Calculated properties

- Ru (0001), bare, reaction HfI4 → HfI3* + I* at a full inhibitor layer of pyridine (bound by pyridine → pyridine*; 2.5 per nm²), supercell area of 1.57 nm²: optB88-vdW//r2SCAN+rVV10 (remark: not checked against measurements; the inhibitors move aside, over an unknown barrier) reaction energy (from the separated reactants to the adsorbed products) -1.74 eV
- W (110), bare, reaction MoO2Cl2 → MoO2Cl2* (between the inhibitors) at a full inhibitor layer of acetylacetone (enol) (bound by Hacac → C5H7O2* + ½ H2; 2.7 per nm²), supercell area of 1.48 nm²: r2SCAN+rVV10 (remark: not checked against measurements) reaction energy (from the separated reactants to the adsorbed products) -3.39 eV
- a-InGaZnO<sub>4</sub>, reaction Ga-O + H2 → Ga-H + H-O of one molecule with one Ga-O bond, for one 2.01 Å bond taken as typical, with O (coordinated to 2 Ga and 2 Zn, at 89°, 106° and 126° to the bond) displaced from the attacked Ga (5-fold coordinated by O): r2SCAN+rVV10 (remark: this method missed its lab check on reaction energies; a learned potential made the glass; other bonds change too; the search is unsure in glasses with a metal; reducing the cations instead may be far more favourable) reaction energy (from the free gas and the empty glass, negative if favourable) 1.14 eV
- the reaction CH2C* + O* → CHC* + OH* on Mo(110): optB88-vdW//rev-vdW-DF2 (remark: not checked against measurements) reaction energy (each species adsorbed separately) 0.22 eV
- a-SiO<sub>2</sub>, reaction Si-O + HF → Si-F + H-O of one molecule with one Si-O bond, single reaction site picked for a low TS: breaking bond 1.62 Å, first shell of attacked Si 4 O, first shell of leaving O 2 Si, angle at leaving atom 128°: rev-vdW-DF2 on r2SCAN+rVV10 geometries (remark: the same calculation in r2SCAN+rVV10 missed its lab check on reaction energies; a learned potential made the glass) reaction energy (from the free gas and the empty glass, negative if favourable) -0.28 eV
- SiBr<sub>3</sub>(ads) → SiBr<sub>2</sub>(ads) + Br(ads) on Si-terminated tetragonal MoSi<sub>2</sub>(112): r2SCAN+rVV10//rev-vdW-DF2 (remark: not checked against measurements) reaction energy (each species adsorbed separately) -0.46 eV
- bare bixbyite In2O3(111), etch step HCl(g) → Cl (on 2 In) + H (on 1 O) (HCl splitting its H-Cl bond, starting over In and O), 1.78 nm² cell: RPBE//r2SCAN+rVV10 (remark: not checked against measurements) reaction energy (from the separated reactants to the product) -1.88 eV
- SiF<sub>3</sub>CH<sub>3</sub>* dissociation to CH<sub>3</sub>* + SiF<sub>3</sub>* on TaSi<sub>2</sub>(10-12)-Si: RPBE//rev-vdW-DF2 (remark: not checked against measurements) reaction energy (each species adsorbed separately) 0.15 eV
- organosilicate glass (SiCOH) with two methyl groups to three Si (modelled as Si27C18O45H54), reaction Si-O + H2O → Si-OH + H-O of one molecule with one Si-O bond, at one 1.63 Å bond picked as typical, with the attacked Si bonded to 3 O and 1 C, and the leaving O to 2 Si at an angle of 145° to the bond: r2SCAN+rVV10 (remark: this method missed its lab check on reaction energies; the glass is a bond-switching model) reaction energy (from the free gas and the empty glass, negative if favourable) -0.07 eV
- adsorbate-free Si(001)-(2×1), reaction C2H2(g) → C2H2* (addition to dangling bonds; one C atom bonds to each site) at neighbouring atoms of two dimers in one row (bare Ge and bare Ge), surface supercell of 2.36 nm²: rev-vdW-DF2//r2SCAN+rVV10 (remark: not checked against measurements; a state with two lone dangling bonds may have a lower, spin-polarized form) reaction energy (from the separated reactants to the product) -1.53 eV
- a-SiC:H with 42 at.% H (modeled as Si<sub>40</sub>C<sub>44</sub>H<sub>60</sub>), reaction Si-H + H2 → Si-H + H2 of one molecule with one Si-H bond, one site selected as typical, initial bond length 1.5 Å, attacked Si linked to 1 H and 3 C, leaving-group H to 1 Si: PBE0-D3(BJ) on r2SCAN+rVV10 geometries (remark: the same calculation in r2SCAN+rVV10 missed its lab check on reaction energies; the glass is a bond-switching model; an exchange, so it measures only a rearrangement of the glass) reaction energy (from the free gas and the empty glass, with the by-product removed to the gas, negative if favourable) 0.00 eV
- reaction Co(CH3CH(CH2)NC(CH3)NCH(CH3)CH3)(iPr-amd)* → Co(iPr-amd)* + CH3CH(CH2)NC(CH3)NCH(CH3)CH3* on Co/Si-terminated CoSi(100), iPr-amd: N,N'-diisopropylacetamidinate: r2SCAN+rVV10//rev-vdW-DF2 (remark: this method puts whole depositions too far uphill; the energy of spin polarization is rev-vdW-DF2's; the slab's lower magnetic state isn't used) reaction energy (each species adsorbed separately) -0.58 eV
- amorphous HfO2 with 6.7 OH per nm², reaction O-H* + Hf(NMe2)4 → O-Hf(NMe2)3* + HNMe2 (Hf(NMe2)4 = tetrakis(dimethylamido)hafnium) at a full inhibitor layer of hexamethyldisilazane (bound by SiMe3(NHSiMe3) + H* → SiC3H9* + SiC3H11N; 2.5 per nm²), less one molecule per cell,, 1.19 nm² cell: r2SCAN+rVV10 (remark: not checked against measurements; one patch of a glass that a learned potential made; the separated products may be too high) reaction energy (from the separated reactants to the separated products) -1.46 eV
- Si(100)-(2×1), with one OH and one H on each dimer, and every OH on the same side of the row, reaction O-H* + O-HfCl3* → (O)2HfCl2* + HCl (later ligand exchange; following O-H* + HfCl4 → O-HfCl3* + HCl; the grafted Hf is bonded to one O and one OH of the surface), 1.18 nm² cell: HSE06-D3(BJ)//r2SCAN+rVV10 (remark: not checked against measurements) reaction energy (to the separated products) 0.81 eV, reaction energy (to the adsorbed products, before desorption) 0.34 eV, desorption energy of the gaseous product 0.47 eV
- the reaction AlH2(EtCp)* → AlH(EtCp)* + H* on Al/Ni-terminated NiAl(110): r2SCAN+rVV10//rev-vdW-DF2 (remark: this method puts whole depositions too far uphill) reaction energy (each species adsorbed separately) -0.13 eV
- SiCl<sub>2</sub>(a) → SiCl(a) + Cl(a) on the Cu(111) facet: r2SCAN+rVV10//rev-vdW-DF2 (remark: not checked against measurements) reaction energy (each species adsorbed separately) -0.28 eV